Calculated properties

Compound, Case, Theory, Remark, "pre-modification mean ICOHP of the Ta-Ta back bonds that survive, at surface Ta that becomes bonded to 2 added O [eV]", "Average back-bond ICOHP to Ta after surface modification (unbroken bonds, surface Ta with 2 added O) [eV]"
clean Ta(110) surface after uptake of 6.5 O atoms/nm², lateral cell area of 0.92 nm², r²SCAN+rVV10, from a provisional projection, -2.38, -1.85